First-principles data

Q: What does crystal optics for second-harmonic generation (r2SCAN+rVV10's bands, shifted to HSE06's gap) give for BiLaO₈Ta₂ in C2, #5 (wavelength: 1064)?
A: The birefringence at 1064 nm is 0.120 and the min. phase-matched λ2ω is 364 nm.

Task: estimate the crystal optics for second-harmonic generation (r2SCAN's bands, shifted to HSE06's gap) result for NaNbO₃ in R3c, #161 (wavelength: 1064).
Answer: birefringence at 1064 nm 0.070 and min. phase-matched λ2ω 510 nm

Task: estimate the crystal optics for second-harmonic generation (r2SCAN's bands, shifted to HSE06's gap) result for AgAlO₃Zn in R3m, #160 (wavelength: 1064).
Answer: birefringence at 1064 nm 0.036 and min. phase-matched λ2ω 763 nm

Task: estimate the an independent-particle absorption spectrum (r2SCAN+rVV10, shifted to G0W0's gap) result for NaNbTe₂ in P6₃/mmc, #194 (remark: on G0W0's gap).
Answer: birefringence at 1064 nm 1.993 and RI at 1064 nm 4.62